compound & space group & case & functional & net spin moment [μB per atom] \\
\hline
Cu₅NiRh₄ & P3m1, no. 156 & (0001)-plane biaxial strain: +1% & DFT-LDA & 0.09 \\
VHfBr₆ & P3̄1m, no. 162 & up-up-down spin configuration & r2SCANh & 0.12 \\